Simulation summary

When NbRh (Pmma, no. 51) is calculated with r²SCAN (remark: not checked against measurements; the lattice has imaginary phonons at 295 K in one or more functionals), the ballistic conductance per unit area across the (001) plane is 0.902 ×10¹⁵ S/m², the ballistic conductance per unit area across the (100) plane is 0.703 ×10¹⁵ S/m², the ballistic conductance per unit area across the (010) plane is 0.969 ×10¹⁵ S/m², the ballistic conductance per unit area across the (110) plane is 0.976 ×10¹⁵ S/m², the ballistic conductance per unit area across the (101) plane is 0.893 ×10¹⁵ S/m² and the ballistic conductance per unit area across the (011) plane is 1.03 ×10¹⁵ S/m².
We ran HISS on an O vacancy near the interface of amorphous HfO2 on amorphous Al2O3 (4.2 Å into the amorphous Al2O3 from interface 2, at a site bonded to 3 Al) (remark: one site in one model; a metastable level in HSE06; the same calculation in HSE06 missed its lab check) and found that its (+1/0) charge transition level above the a-HfO2 VBM is 3.70 eV.
When wurtzite AlN with Li on 2.08% of the cation sites and Hf on 4.17% of the cation sites (stress-free, one quasi-random Al45Hf2LiN48 cell) is calculated with DFT-LDA (remark: the same calculation in r2SCAN+rVV10 missed its lab check), the kt² is 10.6 %.
When the aqueous conversion of [La(NH3)(OH)(H2O)7]²⁺ (tricapped trigonal prismatic, singlet) to [La(NH3)(OH)(H2O)5]²⁺ (pentagonal bipyramidal, singlet) (equation balanced using liquid H2O) is calculated with r2SCAN-D4/SMD//B3LYP-D4 with no outer waters (remark: not checked against measurements), the standard Gibbs energy change (ΔG°, 25 °C) is -0.7 kJ/mol.
We ran ωB97M-V//PBE0-D3(BJ) on the gas-phase reaction SnH3(nPr) → SnH2 + C3H8 (remark: not checked against measurements) and found that its one-step activation enthalpy at 298 K is 232.4 kJ/mol, its Gibbs free energy of activation at 298 K and 1 bar (one step) is 231 kJ/mol, its Gibbs free energy of activation at 500 K and 1 bar (one step) is 230 kJ/mol and its Gibbs free energy of activation at 700 K and 1 bar (one step) is 229 kJ/mol.
We ran r2SCAN + transition-state theory with r2SCAN vibrations on the Pd adatom on MnP-structured PdSi(011) with Si termination (unreconstructed, termination with the lowest surface energy) (remark: this method missed its lab check on pure metals' adatoms; this ideal face wouldn't be stable in equilibrium) and found that its log₁₀(D_∥ / cm² s⁻¹) of the defect at 300 °C, parallel to [100] is -8.7, its base-10 logarithm of the surface mass-transport coefficient δD in cm³ s⁻¹ in the [100] direction at 100 °C, stoichiometric material is -36.3, its base-10 logarithm of the surface mass-transport coefficient δD in cm³ s⁻¹ in the [100] direction at 300 °C, stoichiometric material is -26.8 and its base-10 logarithm of the surface mass-transport coefficient δD in cm³ s⁻¹ in the [100] direction at 400 °C, stoichiometric material is -24.2.
We ran r²SCAN on Cl in an interstitial position in B-tantalum(V) oxide and found that its nearest-neighbor Cl-O distance (charge state +1) is 1.80 angstrom and its nearest-neighbor Cl-O distance (charge state -1) is 2.46 angstrom.
We ran r2SCAN-D4//ωB97X-D3(BJ) on the gas-phase electron-impact dissociative ionization InH + e⁻ → In⁺ + H + 2e⁻ (remark: not checked against measurements) and found that its thermodynamic threshold energy at 0 K is 8.33 eV.
When substitutional N on the O site in amorphous In-Ga-O (In:Ga = 2:1) (charge state 0, N–In bond lengths 2.09, 2.12 and 2.16 Å) is calculated with r²SCAN (remark: a learned potential made the glass), the Bader charge on that N atom is -1.11 e.
When H2O adsorbed on bare bixbyite Y2O3(111) (coverage 0.52 per nm², intact) is calculated with ωB97M-V//r2SCAN+rVV10 (remark: at best metastable, as a reacted form is lower in r2SCAN+rVV10), the adsorption energy, negative when adsorption is favourable is -0.99 eV.
When the gas-phase ion-pair formation e⁻ + HfCp2(OMe) → HfCp(OMe)⁺ + Cp⁻ + e⁻ is calculated with ωB97M-V//ωB97X-D3(BJ) (remark: not checked against measurements), the thermodynamic threshold energy at 0 K is 8.51 eV.
We ran ωB97M-V//ωB97X-D3(BJ) on gaseous InH2(hmds) (name: (bis(trimethylsilyl)amido)dihydridoindium) and found that its In 5p component of the MO hosting the attached electron after geometry relaxation of the anion is 59 %, its In 5s component of the MO hosting the attached electron after geometry relaxation of the anion is 18 %, its H 1s component of the MO hosting the attached electron after geometry relaxation of the anion is 12 %, its N 2p component of the MO hosting the attached electron after geometry relaxation of the anion is 4 % and its RMS radius of the excess-electron orbital in the relaxed anion is 2.1 angstrom.